[r2SCAN+rVV10] bare Mo(110), reaction Hf(NMe2)4 → C8H23HfN4* + H* (by C-H scission; Hf(NMe2)4 = tetrakis(dimethylamido)hafnium) at a full inhibitor layer of acetic acid (bound by AcOH → C2H3O* + O* + ½ H2; 3.9 per nm²), less one molecule per cell,, 1.54 nm² cell (remark: not checked against measurements): ΔE, separated reactants → adsorbed products = -2.67 eV